Computed values

anisotropic Eliashberg theory in r²SCAN gives CsSrHg₄ in P6/mmm a Tc (anisotropic Eliashberg, r2SCAN) of 1.3 K.
DD-RSH-CAM with spin-orbit coupling gives Th3AsN3 in R-3 a calculated energy band gap of 1.01 eV.